Task: estimate the PBEsol result for the band of the C-H stretch of CH3 bonded to three Mo (the higher in wavenumber of 2 such; one mode per cell) at the reacting site after the step Pt(MeCp)Me3 → Pt(MeCp)Me2* + Me* on pristine Mo(110) (in-plane cell area of 1.1 nm²) (remark: other bonds also changed, which the equation doesn't show; the product may have lower forms).
Answer: mean length of the stretching bonds 1.122 Å

Q: What does r2SCAN+rVV10 give for the band of the C-C stretch of CH bonded to two C and Ru (mixed with the bend of CH bonded to two C and Ru; the higher in wavenumber of 2 such; one mode per cell) at the reacting site after the step Ru(chd)(CO)3 → Ru(chd)(CO)2* + CO (chd = 1,3-cyclohexadiene) on β-Si$_{3}$N$_{4}$(0001) (NH$_{2}$: 6.0 nm⁻², NH: 6.0 nm⁻²) (in-plane cell area of 1.5 nm²) (remark: the product may have lower forms)?
A: The mean length of the stretching bonds is 1.424 Å, the Cartesian force constant between the bond's two atoms (along the bond) is 29.4 eV/Å² and the share of the named motion in the band is 57 %.

Q: What does rev-vdW-DF2 give for the band of the Ge-H stretch of GeH bonded to three Si (one mode per cell) at the reacting site before the step Cl* + H* → HCl(g) (at two top atoms that face each other across a trough (Ge-Cl and Ge-H)) on otherwise H-saturated Si(110) surface (in-plane cell area of 1.3 nm²)?
A: The mean length of the stretching bonds is 1.548 Å.

Task: estimate the PBEsol result for the band of the antisymmetric Si-O stretch of O bonded to two Si (one mode per cell) at the reacting site after the step O-SiMe3* + SiCl4 → O-SiCl3* + SiMe3Cl (earlier: SiMe3(NMe2) binds at O-H and loses NMe2 as HNMe2) on α-cristobalite SiO$_{2}$(101) with a single-silanol density of 4.9 nm⁻² (in-plane cell area of 1.6 nm²) (remark: the product may have lower forms).
Answer: mean length of the stretching bonds 1.620 Å

Task: estimate the r2SCAN+rVV10 result for the band of the O-H stretch of hydrogen-bonded OH bonded to two Zn (one mode per cell) at the reacting site after the step O-H* + O-ZnEt* → (O)2Zn* + C2H6 (earlier: ZnEt2 binds at O-H and loses Et as C2H6) on amorphous InGaZnO$_{4}$ surface model (OH coverage = 6.9 nm⁻²) (in-plane cell area of 1.2 nm²) (remark: one small patch, and a learned potential made the glass; the product may have lower forms).
Answer: mean length of the stretching bonds 0.970 Å, Cartesian force constant between the bond's two atoms (along the bond) 46.0 eV/Å² and hydrogen-bond length from H to O 2.16 Å

Task: estimate the r2SCAN+rVV10 result for the band of the symmetric C-H stretch of CH3 bonded to C (2 modes per cell) at the reacting site after the step SiH3(NiPr2) → SiH3* + NiPr2* on pristine Ru(0001) (in-plane cell area of 1.0 nm²) (remark: the product may have lower forms).
Answer: mean length of the stretching bonds 1.092 Å and Cartesian force constant between the bond's two atoms (along the bond) 30.0 eV/Å²

Task: estimate the rev-vdW-DF2 result for the band of the O-H stretch of hydrogen-bonded OH bonded to two Hf (the 3rd highest in wavenumber of 3 such; one mode per cell) at the reacting site after the step O-H* + TaCl5 → O-TaCl4* + HCl on hydroxylated (-111)-oriented monoclinic HfO$_{2}$ surface with 2.3 × 10¹⁴ terminal and 2.3 × 10¹⁴ bridging OH per cm² (in-plane cell area of 1.3 nm²) (remark: the product may have lower forms).
Answer: mean length of the stretching bonds 1.015 Å

Q: What does PBEsol give for the band of the O-H stretch of hydrogen-bonded OH bonded to two Al (the higher in wavenumber of 2 such; one mode per cell) at the reacting site before the step O-SiMe3* + AlMe3 → O-AlMe2* + SiMe4 (earlier: SiMe3(NMe2) binds at O-H and loses NMe2 as HNMe2) on hydroxylated α-Al2O3(0001), with 15.3 bridging OH per nm² (1.4 nm² cell)?
A: The mean length of the stretching bonds is 0.971 Å.